When orthorhombic SnO2 (Pbca, #61) is calculated with r2SCAN+rVV10, the shear modulus is 80 GPa and the modulus of elasticity is 210 GPa. Measurements on SnO2 (P42/mnm) find a Young's modulus of 263 GPa (298 K). Measurements on SnO2 (rutile, P42/mnm) find a shear modulus of 101.67 GPa (298 K, Hill average from single-crystal constants, ultrasonic pulse).

We ran DFT-PBEsol on tetragonal Co2LaGe2 (I4/mmm, #139) and found that its shear modulus is 67 GPa and its modulus of elasticity is 171 GPa.

When monoclinic Ni3Ge3V2O12 (C2/m, #12) is calculated with r2SCAN+U, the shear modulus is 87 GPa and the modulus of elasticity is 226 GPa.

We ran DFT-r2SCAN on monoclinic InIr2Ca2 (C2/c, #15) and found that its shear modulus is 32 GPa and its modulus of elasticity is 84 GPa.

When BiZnF7 (Pmma) is calculated with r2SCAN+rVV10, the shear modulus is 11 GPa and the modulus of elasticity is 29 GPa.

When hexagonal CoY2Si (P63/mmc, #194) is calculated with DFT-r2SCAN, the shear modulus is 23 GPa and the modulus of elasticity is 61 GPa.

We ran DFT-r2SCAN on monoclinic ThCaSi2 (C2/c, #15) and found that its shear modulus is 47 GPa and its modulus of elasticity is 118 GPa.

We ran r2SCAN+rVV10 on hexagonal Mo2Ta7CsN10 (P-6m2, #187) and found that its shear modulus is 178 GPa and its modulus of elasticity is 445 GPa.

When triclinic Zr4Hf2SiBr12 (P-1, #2) is calculated with r2SCAN+rVV10, the shear modulus is 22 GPa and the modulus of elasticity is 54 GPa.

When tetragonal Cu2ScSi2 (I4/mmm, #139) is calculated with DFT-r2SCAN, the shear modulus is 74 GPa and the modulus of elasticity is 188 GPa.

We ran DFT-r2SCAN on B6AsP5 (P31m) and found that its shear modulus is 168 GPa and its modulus of elasticity is 376 GPa.

When monoclinic Ta2Ba4S9 (C2/c, #15) is calculated with DFT-r2SCAN, the shear modulus is 19 GPa and the modulus of elasticity is 49 GPa.

When Mg2RuH6 (Fm-3m) is calculated with r2SCAN+rVV10, the shear modulus is 58 GPa and the modulus of elasticity is 142 GPa.

We ran r2SCAN+rVV10 on monoclinic Sr5O4 (C2/m, #12) and found that its shear modulus is 45 GPa and its modulus of elasticity is 111 GPa.

When CaTa2O6 (Pnma) is calculated with DFT-r2SCAN, the shear modulus is 85 GPa and the modulus of elasticity is 213 GPa.

When Heusler Pd2TiAl (Fm-3m) is calculated with DFT-r2SCAN, the shear modulus is 33 GPa and the modulus of elasticity is 92 GPa.

We ran r2SCAN+rVV10 on triclinic Ag17Cu3 (P1, #1) and found that its shear modulus is 32 GPa and its modulus of elasticity is 88 GPa.

We ran r2SCAN+U on GdGaTiO5 (Pbam) and found that its shear modulus is 87 GPa and its modulus of elasticity is 224 GPa.

When RbZn13 (Fm-3c) is calculated with DFT-r2SCAN, the shear modulus is 59 GPa and the modulus of elasticity is 140 GPa.

We ran DFT-PBEsol on monoclinic NiCoSi2 (P21, #4) and found that its shear modulus is 96 GPa and its modulus of elasticity is 253 GPa.

When monoclinic In2Ag2Se3S (C2, #5) is calculated with r2SCAN+rVV10, the shear modulus is 13 GPa and the modulus of elasticity is 35 GPa.

When tetragonal Ta8AsS (P4mm, #99) is calculated with DFT-r2SCAN, the shear modulus is 68 GPa and the modulus of elasticity is 172 GPa.

We ran DFT-r2SCAN on trigonal HgVTaC (P-3m1, #164) and found that its shear modulus is 76 GPa and its modulus of elasticity is 195 GPa.

We ran r2SCAN+rVV10 on wurtzite-derived Zn2SbN3 (Cmc21, #36) and found that its shear modulus is 69 GPa and its modulus of elasticity is 180 GPa.